Simulation summary

| Crystal | Symmetry | Case | Method | Remark | Result |
|---|---|---|---|---|---|
| Mg2PH | R-3m | - | PBEsol | without LO-TO splitting | highest Γ-point phonon frequency 697 cm^-1 |
| Li2MgZrSe4 | #10 | - | r2SCAN | without LO-TO splitting | highest Γ-point phonon frequency 312 cm^-1 |
| CsLiZnTe2 | #119 | - | r2SCAN | - | orientationally averaged effective hole mass (harmonic average) 0.509 mₑ |
| ordered K1.5Na0.5Se2O5 | #6 | same cell size and shape as K3NaS4O10 | r2SCAN | - | lowest zone-centre optic mode frequency (negative when imaginary) -93.93 cm^-1; direction-averaged optical dielectric constant 3.016; long-wavelength refractive index n_∞ averaged over polarisation directions 1.737 |